Relaxed structures from a DFT study of interstitial O near the interface of Al2O3 on Ge(001)

They can include metastable forms and reference structures, such as a clean host or a free molecule. Learned potentials proposed many of the starting structures, and made any amorphous part.

A periodic cell (Al52Ge96H4O91), relaxed in HSE06:
243
Lattice="11.3521 0 0 0 11.3521 0 0.9681 0.4424 29.8057" pbc="T T T"
O 8.464 8.594 0.039
Ge 3.97 4.423 0.335
Ge 4.987 10.567 0.435
Ge 1.952 1.867 0.602
Ge 7.559 1.329 0.702
O 5.53 3.776 0.742
Ge 10.579 4.824 0.731
Ge 1.028 6.526 0.79
Ge 7.363 7.312 0.769
Ge 9.829 9.562 0.83
Ge 3.317 0.274 1.919
Ge 5.797 8.744 1.936
Ge 0.233 2.977 1.973
Ge 6.236 2.839 2.092
Ge 2.936 5.757 2.084
Ge 8.826 5.809 2.095
Ge 0.226 8.432 2.077
Ge 8.802 11.288 2.183
Ge 1.751 10.082 3.242
Ge 10.25 1.483 3.427
Ge 4.467 7.228 3.356
Ge 4.617 1.585 3.497
Ge 1.673 4.246 3.531
Ge 7.438 4.393 3.509
Ge 7.295 9.942 3.53
Ge 10.157 7.202 3.618
Ge 0.362 0.093 4.805
Ge 5.937 5.83 4.818
Ge 3.072 8.647 4.79
Ge 5.964 0.105 4.904
Ge 3.152 2.923 4.931
Ge 8.84 2.919 4.88
Ge 0.268 5.728 4.911
Ge 8.747 8.622 4.981
Ge 1.73 1.49 6.312
Ge 7.397 1.52 6.305
Ge 10.229 4.326 6.328
Ge 4.551 4.404 6.281
Ge 1.683 7.215 6.262
Ge 7.337 7.182 6.338
Ge 4.513 10.03 6.259
Ge 10.239 10.073 6.268
Ge 8.833 0.123 7.716
Ge 0.302 2.926 7.72
Ge 5.965 2.962 7.692
Ge 3.122 5.811 7.688
Ge 8.793 5.756 7.71
Ge 0.263 8.621 7.69
Ge 5.931 8.642 7.706
Ge 3.14 11.429 7.717
Ge 4.555 1.525 9.125
Ge 10.232 1.54 9.144
Ge 1.714 4.376 9.122
Ge 7.393 4.35 9.124
Ge 4.525 7.226 9.114
Ge 10.201 7.196 9.132
Ge 1.692 10.032 9.099
Ge 7.382 10.052 9.118
Ge 3.096 2.917 10.537
Ge 5.978 5.81 10.478
Ge 3.09 8.625 10.514
Ge 8.78 8.624 10.55
Ge 11.67 11.472 10.515
Ge 8.799 2.943 10.553
Ge 11.648 5.795 10.558
Ge 6.008 11.5 10.561
Ge 4.56 4.38 11.837
Ge 4.505 10.065 11.881
Ge 10.226 10.095 11.896
Ge 1.682 1.506 12.018
Ge 7.434 1.547 12.037
Ge 10.248 4.329 11.962
Ge 7.343 7.195 11.97
Ge 1.693 7.257 11.99
Ge 5.935 3.036 13.322
Ge 3.172 5.764 13.265
Ge 8.827 5.766 13.334
Ge 5.864 8.656 13.312
Ge 11.623 8.758 13.366
Ge 3.142 11.422 13.401
Ge 8.955 11.5 13.426
Ge 11.549 2.851 13.467
Ge 1.795 4.305 14.646
Ge 7.352 10.084 14.606
Ge 4.647 1.49 14.732
Ge 10.186 7.3 14.693
Ge 7.446 4.323 14.786
Ge 4.47 7.198 14.76
Ge 1.645 10.15 14.925
Ge 10.124 1.615 15.157
Ge 11.768 5.886 15.842
Ge 6.456 0.497 15.979
Ge 6.26 6.061 16.003
Ge 8.551 8.57 16.035
Ge 3.102 2.787 16.108
Ge 2.78 8.357 16.159
Ge 7.928 2.483 16.375
Ge 0.576 0.443 16.561
O 7.46 7.242 16.674
O 1.502 7.065 16.819
H 11.05 5.207 17.022
O 1.768 1.908 17.084
O 6.378 3.155 17.368
O 9.101 9.494 17.377
H 5.951 11.513 17.369
O 3.6 9.118 17.459
O 3.576 3.549 17.642
O 5.776 5.856 17.724
O 8.71 2.349 18.045
O 11.704 10.998 18.068
O 6.482 9.156 18.199
Al 5.249 4.227 18.398
Al 1.846 3.16 18.57
Al 0.993 6.769 18.586
Al 6.598 7.357 18.556
Al 4.789 9.182 18.687
O 1.691 5.103 18.803
Al 7.057 2.424 18.968
O 11.415 3.075 18.967
Al 8.356 9.37 18.985
O 5.801 1.276 19.188
O 1.264 8.339 19.175
O 10.755 6.216 19.322
O 8.142 7.579 19.39
Al 11.696 9.792 19.375
Al 9.873 2.236 19.527
O 5.06 7.691 19.581
O 6.599 3.955 19.721
O 4.363 4.777 19.826
O 10.066 9.167 19.829
O 4.464 10.42 19.9
Al 11.208 4.59 20.022
O 7.722 10.665 20.032
O 2.486 3.024 20.223
Al 6.04 11.3 20.194
O 8.118 1.899 20.334
Al 2.709 4.941 20.328
Al 9.795 7.441 20.324
O 10.274 0.712 20.542
O 9.775 3.748 20.666
O 1.359 10.72 20.678
Al 5.625 4.431 21.13
O 2.961 6.587 21.085
Al 3.101 10.51 21.055
Al 8.554 0.325 21.334
O 1.065 4.98 21.271
Al 4.531 7.515 21.278
Al 11.624 0.457 21.649
Al 8.418 3.127 21.595
O 5.662 6.134 21.678
O 11.17 7.384 21.712
O 8.787 6.972 21.807
Al 2.721 2.403 21.867
Al 1.399 6.624 21.921
O 3.458 0.675 21.992
O 3.507 9.032 21.967
O 6.278 11.543 21.965
O 4.578 3.288 22.052
O 6.261 8.525 22.078
O 0.976 1.902 22.33
O 7.269 4.22 22.313
Al 7.081 6.987 22.253
O 8.843 1.682 22.557
O 8.504 10.351 22.657
Al 4.922 0.634 23.029
Al 10.046 7.095 23.049
Al 6.762 9.883 23.082
O 11.28 10.903 23.153
O 2.583 3.265 23.489
O 1.71 6.716 23.58
Al 3.846 9.128 23.716
Al 4.304 3.456 23.796
O 5.117 10.411 23.83
O 7.391 6.44 23.922
Al 9.764 10.252 23.947
Al 0.912 2.705 24.064
Al 7.121 4.589 24.072
O 10.402 5.786 24.227
O 4.45 7.628 24.22
O 9.982 8.457 24.161
O 4.829 1.83 24.311
Al 8.894 1.838 24.271
O 10.318 2.899 24.429
O 7.391 2.759 24.521
O 5.307 4.778 24.475
O 2.592 10.047 24.638
Al 1.045 10.938 24.571
Al 12.151 5.929 24.73
O 7.12 9.133 24.811
O 9.033 11.562 24.972
O 1.337 1.254 25.068
O 0.892 4.248 25.199
Al 4.824 6.366 25.287
Al 7.594 7.474 25.331
Al 9.961 4.404 25.396
O 8.167 4.702 25.646
O 11.213 10.056 25.565
Al 10.671 8.242 25.911
Al 5.178 1.477 26.056
O 11.994 7.005 26.127
O 6.587 11.736 26.175
Al 7.333 3.213 26.268
Al 6.407 9.984 26.251
O 3.571 5.945 26.436
O 6.239 6.904 26.379
O 8.99 7.599 26.376
Al 3.228 10.181 26.364
O 3.719 0.608 26.494
O 2.808 3.15 26.744
Al 8.407 11.663 26.705
Al 2.135 1.486 26.795
O 5.707 2.974 26.79
O 8.55 2.14 26.856
O 4.856 9.614 26.914
Al 0.965 3.881 26.99
O 2.71 8.572 27.015
O 10.473 4.081 27.059
Al 2.127 6.873 27.229
O 1.662 10.992 27.22
O 7.894 9.936 27.313
Al 11.233 10.537 27.403
O 11.946 2.203 27.481
Al 3.565 4.496 27.587
O 10.633 8.885 27.613
O 9.987 11.739 27.557
Al 10.157 2.28 27.742
O 1.811 5.152 27.895
Al 8.91 8.587 27.919
Al 6.172 6.858 28.159
O 5.192 5.345 28.448
Al 3.834 8.663 28.472
O 7.87 7.308 28.841
H 5.512 10.575 28.869
O 2.595 7.309 28.983
Al 2.057 11.004 28.991
O 2.48 1.319 29.053
O 5.275 7.949 29.09
H 10.96 4.963 29.17
O 11.707 10.675 29.279
O 9.606 2.554 29.412
O 3.762 3.649 29.486
O 3.25 9.944 29.505
O 7.285 0.754 29.735

A periodic cell (Al52Ge96H4O91), relaxed in HSE06:
243
Lattice="11.3521 0 0 0 11.3521 0 0.9681 0.4424 29.8057" pbc="T T T"
O 8.494 8.62 0.052
Ge 4.065 4.424 0.305
Ge 2.035 1.874 0.52
Ge 5.026 10.546 0.455
Ge 10.601 4.807 0.646
Ge 7.585 1.313 0.738
O 5.593 3.789 0.827
Ge 1.05 6.501 0.765
Ge 7.427 7.31 0.783
Ge 9.865 9.573 0.841
Ge 3.345 0.271 1.904
Ge 0.287 2.979 1.899
Ge 5.846 8.726 1.946
Ge 2.966 5.74 2.051
Ge 8.887 5.783 2.09
Ge 0.264 8.416 2.058
Ge 6.283 2.818 2.15
Ge 8.837 11.275 2.208
Ge 1.783 10.071 3.227
Ge 4.5 7.205 3.342
Ge 10.312 1.486 3.396
Ge 4.641 1.561 3.506
Ge 1.711 4.224 3.499
Ge 7.492 4.392 3.525
Ge 7.33 9.925 3.546
Ge 10.195 7.193 3.61
Ge 0.397 0.084 4.792
Ge 5.969 5.816 4.817
Ge 3.107 8.632 4.775
Ge 5.992 0.086 4.91
Ge 3.175 2.907 4.924
Ge 8.9 2.911 4.872
Ge 0.31 5.713 4.89
Ge 8.785 8.602 4.984
Ge 1.716 7.202 6.249
Ge 1.758 1.476 6.309
Ge 7.436 1.512 6.29
Ge 10.275 4.319 6.324
Ge 4.576 4.391 6.273
Ge 7.367 7.169 6.338
Ge 4.542 10.01 6.258
Ge 10.27 10.067 6.26
Ge 8.861 0.113 7.71
Ge 0.335 2.914 7.72
Ge 5.996 2.951 7.68
Ge 8.826 5.742 7.703
Ge 3.15 5.801 7.682
Ge 0.293 8.61 7.678
Ge 5.96 8.627 7.706
Ge 3.168 11.415 7.712
Ge 4.584 1.515 9.115
Ge 10.256 1.531 9.14
Ge 7.42 4.339 9.116
Ge 1.742 4.368 9.12
Ge 4.55 7.214 9.112
Ge 10.227 7.189 9.124
Ge 1.717 10.02 9.093
Ge 7.407 10.044 9.114
Ge 3.124 2.907 10.53
Ge 8.821 2.934 10.549
Ge 6.003 5.797 10.473
Ge 3.112 8.614 10.511
Ge 8.804 8.614 10.543
Ge 0.341 11.461 10.508
Ge 11.67 5.786 10.552
Ge 6.031 11.491 10.557
Ge 4.582 4.371 11.833
Ge 4.525 10.057 11.877
Ge 10.246 10.088 11.889
Ge 1.703 1.498 12.01
Ge 7.454 1.54 12.034
Ge 10.267 4.324 11.957
Ge 1.711 7.25 11.986
Ge 7.363 7.187 11.964
Ge 5.952 3.027 13.321
Ge 3.19 5.756 13.259
Ge 8.845 5.761 13.331
Ge 5.883 8.649 13.307
Ge 11.637 8.751 13.363
Ge 3.157 11.414 13.397
Ge 8.974 11.492 13.419
Ge 11.566 2.843 13.459
Ge 1.807 4.301 14.639
Ge 7.369 10.081 14.599
Ge 4.656 1.485 14.731
Ge 10.198 7.298 14.693
Ge 7.457 4.325 14.783
Ge 4.48 7.194 14.755
Ge 1.654 10.147 14.921
Ge 10.134 1.612 15.147
Ge 11.78 5.88 15.836
Ge 6.469 0.495 15.971
Ge 6.268 6.061 16
Ge 8.561 8.571 16.038
Ge 3.108 2.783 16.104
Ge 2.786 8.353 16.152
Ge 7.94 2.482 16.364
Ge 0.577 0.439 16.558
O 7.462 7.248 16.676
O 1.51 7.062 16.816
H 11.06 5.199 17.013
O 1.767 1.907 17.079
O 6.375 3.158 17.367
O 9.101 9.494 17.385
H 5.976 11.503 17.363
O 3.601 9.119 17.454
O 3.576 3.547 17.639
O 5.78 5.857 17.723
O 8.706 2.345 18.037
O 11.697 11.005 18.072
O 6.479 9.162 18.203
Al 5.247 4.228 18.389
Al 1.836 3.154 18.56
Al 0.991 6.771 18.582
Al 6.597 7.36 18.55
Al 4.784 9.186 18.684
O 1.683 5.098 18.788
Al 7.046 2.419 18.955
O 11.405 3.069 18.963
Al 8.35 9.371 18.991
O 5.79 1.27 19.181
O 1.256 8.344 19.165
O 10.752 6.22 19.321
O 8.137 7.58 19.392
Al 11.687 9.793 19.373
Al 9.861 2.233 19.523
O 5.055 7.693 19.576
O 6.598 3.948 19.733
O 4.359 4.785 19.813
O 10.06 9.168 19.838
O 4.45 10.416 19.904
Al 11.193 4.587 20.009
O 7.711 10.662 20.043
O 2.481 3.018 20.211
Al 6.028 11.298 20.192
O 8.108 1.895 20.317
Al 2.7 4.934 20.31
Al 9.79 7.441 20.328
O 10.259 0.719 20.554
O 9.752 3.756 20.649
O 1.343 10.717 20.685
Al 5.609 4.444 21.123
O 2.94 6.585 21.062
Al 3.085 10.505 21.058
Al 8.541 0.333 21.337
O 1.056 4.959 21.253
Al 4.505 7.512 21.262
Al 8.382 3.144 21.565
Al 11.611 0.458 21.656
O 5.648 6.145 21.682
O 11.166 7.368 21.728
O 8.774 6.981 21.807
Al 2.685 2.41 21.865
Al 1.388 6.589 21.923
O 3.431 0.681 21.987
O 4.55 3.315 22.039
O 3.496 9.025 21.975
O 6.253 11.549 21.964
O 6.248 8.54 22.098
O 0.953 1.91 22.336
O 7.248 4.22 22.333
Al 7.068 7.005 22.255
O 8.78 1.707 22.549
O 8.49 10.38 22.679
Al 4.893 0.639 23.016
Al 10.026 7.102 23.057
Al 6.747 9.905 23.09
O 11.26 10.925 23.165
O 2.559 3.272 23.491
O 1.744 6.619 23.57
Al 3.829 9.128 23.727
Al 4.276 3.488 23.771
O 5.09 10.427 23.836
O 7.387 6.459 23.924
Al 9.748 10.277 23.981
Al 0.887 2.713 24.083
Al 7.103 4.611 24.084
O 10.378 5.789 24.232
O 9.962 8.473 24.158
O 4.806 1.855 24.288
Al 8.842 1.852 24.256
O 4.411 7.638 24.288
O 10.269 2.898 24.423
O 5.292 4.788 24.488
O 7.336 2.754 24.583
O 2.563 10.04 24.642
Al 1.03 10.958 24.581
Al 12.132 5.928 24.74
O 7.105 9.172 24.822
O 8.982 11.601 24.996
O 1.316 1.27 25.09
O 0.845 4.239 25.219
Al 4.81 6.377 25.343
Al 7.597 7.513 25.322
Al 9.953 4.398 25.401
O 11.167 10.096 25.558
O 8.138 4.711 25.658
Al 10.679 8.262 25.909
Al 5.122 1.46 26.006
O 12.015 7.068 26.069
O 6.541 0.426 26.206
Al 7.295 3.249 26.306
Al 6.395 10.011 26.271
O 6.259 6.931 26.376
O 8.986 7.642 26.376
Al 3.204 10.141 26.372
O 3.687 0.602 26.469
O 3.674 5.785 26.555
Al 8.375 11.705 26.742
Al 2.121 1.497 26.835
O 5.555 3.066 26.769
O 2.808 3.167 26.793
O 4.851 9.635 26.934
O 8.425 2.162 27.009
Al 0.964 3.911 27.036
O 2.759 8.488 26.993
O 10.41 4.025 27.055
O 1.657 10.958 27.215
Al 2.139 6.781 27.273
O 7.884 9.974 27.328
Al 4.124 4.178 27.408
Al 11.22 10.571 27.406
O 9.98 0.431 27.54
O 11.948 2.218 27.525
O 10.64 8.918 27.614
Al 10.139 2.306 27.773
O 1.497 5.276 27.919
Al 8.924 8.624 27.923
Al 6.272 6.859 28.157
O 5.495 5.258 28.433
Al 3.871 8.622 28.457
O 7.936 7.33 28.846
H 5.541 10.547 28.895
O 2.553 1.293 28.991
O 2.684 7.267 28.993
Al 2.074 10.983 28.983
O 5.318 7.91 29.072
H 10.831 4.922 29.173
O 11.713 10.722 29.285
O 3.947 3.592 29.381
O 9.647 2.543 29.468
O 3.259 9.908 29.479
O 7.304 0.757 29.752

A periodic cell (Al52Ge96H4O91, charge -2), relaxed in HSE06:
243
Lattice="11.3521 0 0 0 11.3521 0 0.9681 0.4424 29.8057" pbc="T T T"
O 8.413 8.697 0.028
O 5.85 5.491 0.316
Ge 4.96 10.494 0.421
Ge 4.328 4.355 0.473
Ge 1.967 1.862 0.602
Ge 7.398 1.404 0.659
Ge 10.56 4.812 0.741
Ge 7.013 6.884 0.684
Ge 1.018 6.515 0.809
Ge 9.729 9.604 0.77
Ge 5.852 2.91 1.849
Ge 3.264 0.202 1.908
Ge 5.818 8.653 1.856
Ge 0.207 2.944 1.957
Ge 2.968 5.689 2.012
Ge 8.747 5.776 2.039
Ge 0.111 8.434 2.034
Ge 8.719 11.361 2.125
Ge 1.66 10.043 3.214
Ge 7.257 4.326 3.334
Ge 4.385 7.242 3.31
Ge 10.175 1.497 3.4
Ge 7.256 9.927 3.448
Ge 4.559 1.54 3.459
Ge 1.652 4.251 3.482
Ge 10.072 7.167 3.567
Ge 5.863 5.812 4.734
Ge 0.286 0.085 4.766
Ge 8.697 2.919 4.784
Ge 3.002 8.635 4.764
Ge 5.913 11.415 4.85
Ge 3.099 2.896 4.888
Ge 0.207 5.707 4.853
Ge 8.691 8.611 4.928
Ge 10.128 4.314 6.245
Ge 4.501 4.389 6.23
Ge 1.617 7.192 6.225
Ge 4.447 10.018 6.222
Ge 10.18 10.053 6.233
Ge 1.665 1.479 6.272
Ge 7.332 1.492 6.257
Ge 7.27 7.161 6.271
Ge 3.067 5.79 7.646
Ge 5.911 2.947 7.65
Ge 11.569 2.92 7.657
Ge 8.735 5.755 7.661
Ge 5.873 8.621 7.658
Ge 11.563 8.606 7.659
Ge 3.084 11.425 7.684
Ge 8.777 11.462 7.679
Ge 4.502 1.519 9.095
Ge 10.18 1.527 9.109
Ge 7.346 4.338 9.083
Ge 1.646 4.361 9.075
Ge 4.474 7.208 9.077
Ge 10.146 7.184 9.101
Ge 1.645 10.019 9.07
Ge 7.326 10.034 9.081
Ge 5.936 5.798 10.447
Ge 3.04 2.912 10.505
Ge 8.757 2.937 10.524
Ge 11.602 5.787 10.529
Ge 3.05 8.614 10.487
Ge 8.734 8.617 10.524
Ge 5.961 11.49 10.53
Ge 11.627 11.466 10.487
Ge 4.514 4.373 11.81
Ge 10.209 4.32 11.942
Ge 7.303 7.184 11.946
Ge 4.467 10.054 11.862
Ge 10.187 10.088 11.877
Ge 1.64 1.498 11.999
Ge 7.394 1.539 12.01
Ge 1.655 7.247 11.968
Ge 5.902 3.036 13.299
Ge 3.139 5.761 13.253
Ge 8.792 5.761 13.319
Ge 5.833 8.649 13.297
Ge 11.595 8.756 13.352
Ge 3.109 11.419 13.385
Ge 8.918 11.497 13.41
Ge 11.516 2.848 13.458
Ge 1.766 4.302 14.645
Ge 7.32 10.079 14.598
Ge 4.621 1.49 14.715
Ge 10.158 7.298 14.679
Ge 7.423 4.309 14.777
Ge 4.449 7.188 14.754
Ge 1.627 10.143 14.922
Ge 10.103 1.602 15.153
Ge 11.743 5.89 15.84
Ge 6.429 0.498 15.97
Ge 6.248 6.057 16.002
Ge 8.533 8.575 16.03
Ge 3.089 2.79 16.108
Ge 2.773 8.354 16.164
Ge 7.925 2.47 16.383
Ge 0.568 0.438 16.57
O 7.453 7.238 16.671
O 1.484 7.063 16.821
H 11.022 5.217 17.022
O 1.763 1.907 17.093
H 5.904 11.5 17.348
O 6.398 3.163 17.373
O 9.099 9.492 17.371
O 3.607 9.102 17.466
O 3.585 3.541 17.642
O 5.774 5.859 17.728
O 8.721 2.338 18.059
O 11.718 10.988 18.079
O 6.486 9.154 18.198
Al 5.263 4.226 18.407
Al 1.857 3.157 18.588
Al 1.001 6.76 18.595
Al 6.607 7.359 18.563
Al 4.796 9.18 18.698
O 1.712 5.099 18.804
Al 7.079 2.427 18.984
O 11.426 3.07 18.989
Al 8.381 9.369 18.994
O 5.83 1.264 19.16
O 1.28 8.331 19.177
O 10.765 6.203 19.328
O 8.159 7.577 19.388
Al 11.722 9.789 19.395
Al 9.881 2.223 19.563
O 5.078 7.694 19.596
O 6.607 3.959 19.72
O 4.381 4.779 19.833
O 10.088 9.156 19.826
O 4.484 10.417 19.916
Al 11.219 4.583 20.044
O 7.744 10.662 20.036
O 2.513 3.022 20.233
Al 6.063 11.305 20.191
Al 2.729 4.941 20.335
Al 9.812 7.434 20.339
O 8.129 1.914 20.363
O 10.284 0.712 20.569
O 9.793 3.745 20.694
O 1.389 10.718 20.692
Al 5.652 4.436 21.144
O 2.98 6.59 21.082
Al 3.132 10.506 21.094
O 1.088 4.979 21.273
Al 4.553 7.516 21.299
Al 8.504 0.328 21.396
Al 8.445 3.124 21.642
Al 11.648 0.469 21.666
O 5.681 6.137 21.693
O 11.192 7.373 21.707
O 8.81 6.972 21.82
Al 2.761 2.405 21.889
Al 1.422 6.621 21.929
O 6.353 11.625 21.933
O 3.513 0.679 21.997
O 3.543 9.02 21.999
O 4.606 3.299 22.066
O 6.298 8.513 22.104
O 1.022 1.907 22.341
O 7.292 4.249 22.309
Al 7.107 6.972 22.294
O 8.87 1.682 22.593
O 8.522 10.331 22.695
Al 4.998 0.647 23.021
Al 10.077 7.1 23.066
Al 6.819 9.807 23.177
O 11.338 10.918 23.167
O 2.623 3.272 23.505
O 1.75 6.711 23.579
Al 4.343 3.462 23.824
Al 3.898 9.118 23.761
O 5.179 10.408 23.789
O 7.433 6.447 23.958
Al 9.835 10.253 23.963
Al 0.957 2.716 24.102
Al 7.143 4.612 24.086
O 10.076 8.472 24.147
O 10.452 5.783 24.22
O 4.876 1.83 24.312
Al 8.938 1.856 24.322
O 4.49 7.621 24.299
O 10.37 2.919 24.416
O 7.425 2.796 24.489
O 5.334 4.785 24.506
O 2.646 10.073 24.647
Al 1.097 10.971 24.605
Al 0.846 5.941 24.75
O 7.132 9.072 24.869
O 9.09 11.558 24.957
O 1.381 1.283 25.11
O 0.94 4.26 25.227
Al 10.01 4.415 25.401
Al 4.849 6.362 25.406
Al 7.616 7.41 25.448
O 8.217 4.717 25.646
O 11.25 10.089 25.572
Al 10.713 8.269 25.936
Al 5.24 1.456 26.061
O 12.028 7.019 26.13
O 6.644 11.716 26.126
Al 7.385 3.222 26.246
Al 6.469 9.968 26.307
O 9.065 7.663 26.378
Al 3.267 10.2 26.389
O 3.763 0.631 26.505
O 3.563 5.942 26.514
O 6.28 6.801 26.482
O 8.646 2.14 26.713
Al 8.463 11.656 26.681
O 5.805 2.917 26.808
O 2.836 3.188 26.848
Al 2.201 1.514 26.909
O 4.891 9.639 26.9
Al 1.003 3.895 27.03
O 2.743 8.58 27.01
O 10.505 4.088 27.06
O 1.71 11 27.233
Al 2.133 6.884 27.262
O 7.971 9.989 27.309
Al 11.285 10.572 27.428
O 11.969 2.22 27.531
O 10.025 0.411 27.559
O 10.73 8.915 27.633
Al 10.178 2.293 27.739
Al 3.555 4.524 27.782
O 1.781 5.178 27.965
Al 9.003 8.69 28.018
Al 6.247 6.692 28.362
O 5.157 5.192 28.495
Al 3.843 8.638 28.48
O 7.949 7.429 28.689
H 5.473 10.557 28.844
O 2.549 1.312 29.011
O 2.547 7.351 28.998
O 5.271 7.917 29.046
Al 2.085 10.999 29.017
H 10.942 4.937 29.185
O 9.461 2.586 29.344
O 11.735 10.745 29.298
O 3.271 9.929 29.518
O 3.757 3.674 29.628
O 7.226 0.715 29.701
